| compound | symmetry | method | result |
|---|---|---|---|
| LaPd2Sn2 | P4/nmm | r²SCAN | E_f -0.86 eV/atom |
| monoclinic K2LiPaO4 | P2/m | r²SCAN | electron density-of-states effective mass 5.3 mₑ; conduction band effective density of states Nc at room temperature 3.1e+20 cm^-3; E_CB2 − E_CB1 0.36 eV; mh* 3.9 mₑ; hole density-of-states effective mass 6.5 mₑ; effective valence band density of states (300 K) 4.1e+20 cm^-3 |
| PtCu2Zn | I-4m2 | r²SCAN | imaginary part of the interband dielectric function at 0.5 eV 31; imaginary part of the interband dielectric function at 0.75 eV 22; imaginary part of the interband dielectric function at 1 eV 28; imaginary part of the interband dielectric function at 1.25 eV 20; imaginary part of the interband dielectric function at 1.5 eV 19; imaginary part of the interband dielectric function at 2 eV 17 |
| Sc4Pt7Ga6 | Im-3m | r²SCAN | Bader volume averaged over Sc sites 10.6 Å³; Bader volume averaged over Pt sites 21.7 Å³; Bader volume averaged over Ga sites 14.1 Å³ |
| cubic Y4Ir7Ge6 | Im-3m | r²SCAN | reflectance dip wavelength 410 nm; reflectivity at the dip 47 % |
| tetragonal CrFe4Pd15 | P4/mmm | r²SCAN | ρλ along the worst axis 20.2 ×10⁻¹⁶ Ω m²; charge-current spin polarization Pj 55 % |
| triclinic Mn24Co5 | P1 | r²SCAN | elastic tensor component C24 -1.9 GPa; elastic tensor component C25 0.7 GPa; elastic tensor component C26 17.1 GPa; elastic tensor component C34 0.8 GPa; elastic tensor component C35 -1.8 GPa; elastic tensor component C36 -18.2 GPa |
| rhombohedral Zr2V3W | R-3m | r²SCAN | magnetic moment on the tungsten atom -0.03 μB |